First-principles data

Calculations on CaLaFeVO6 [Pc] with r2SCAN (remark: the magnetic order is undecided) yield a largest atomic moment of 3.78 μB, a magnetisation of 0.41 T, a size of the spin polarisation at Fermi level of 100 % and a lead of parallel spins over the best other order of -86 meV per magnetic atom.

Calculations on Cu2CdSiSe4 [Pmn2_1] with HSE06 with spin-orbit coupling where it matters, at 300 K yield a density-of-states mass of the holes in HSE06 of 0.74 mₑ.

With the study of doping limits (r2SCAN, against HSE06's band edges), we obtain for cubic yttria a n-type doping limit below the conduction-band bottom of 0.02 eV and a p-type doping limit above the valence-band top of 0.64 eV.

Calculations on Sn3Sb4 [R-3m] with r2SCAN+rVV10 yield a formation energy of 0.00 eV per atom.

With r2SCAN, we obtain for MgGa2As2 (10-17) [R-3m] a surface energy of 0.63 J/m².

Calculations on Fe8Al [I4/mmm] with r2SCAN yield a magnetic moment of 2.29 μB per atom.

With r2SCAN+rVV10, against HSE06's band edges, we obtain for a Si substitutional on Se (Si_Se) in Ag2HgGeSe2S2 [C2] a defect's donor level, below the conduction-band bottom of 0.66 eV, a defect's acceptor level, above the valence-band top of 1.05 eV, a defect's deepest level, from the nearer band edge of 0.43 eV, a peak of the defect's emission of 0.46 eV and a defect's classical barrier to capture of 0.11 eV.

With r2SCAN, we obtain for ScRhSi2 [Pnma] a mean energy of a set of vacancies of 2.00 eV.